| compound | space group | functional | result |
|---|---|---|---|
| CsKPH | P3m1 | B1WC | theoretical minimum direct energy gap 2.284 eV |
| Cs2SnCl3Br | I4mm | DFT-HSE06 | theoretical minimum direct energy gap 2.116 eV; hole effective mass mh* harmonically averaged over directions 0.229 m_e |